Computed values

Crystal	Space group	Case	Method	Remark	Total magnetic moment per atom [μ_B/atom]
iron monoaluminide	Pm-3m	-2% uniaxial strain along [110]	HISS	doubtful: the cells may be in different spin or electronic states, so their differences needn't come from the stated change	0.46